Simulation summary

saddle point for the gas-phase W(OH)3Br2 + H2O → W(OH)4Br + HBr protonolysis reaction, doublet (S = 1/2) path, step 1 of 2
functional: ωB97X-D3(BJ)
distance between the H and Br atoms that become bonded in the reaction: 1.98 angstrom
H–Br Mayer BO (bond made in the reaction): 0.32

the product complex of the gas-phase protolysis TiH2Br2 + H2 → TiH3Br + HBr, singlet
functional: ωB97X-D3(BJ)
distance between the H and Br atoms that become bonded in the reaction: 1.43 angstrom
H–Br Mayer BO (bond made in the reaction): 0.95